DFT results

Within HSE, a •In≡P2O dangling bond with an added Cl, near the Al2O3/InP(001) interface with In termination (0.3 Å deep in InP, measured from interface 2, its cation-terminated (001) bottom face adjoining Al2O3) (remark: one site in one model; shallow levels aren't counted; a lower structure may be missing; the passivant also bonds to other atoms) is found to have a stable charge state across the InP band gap of 0.00 e.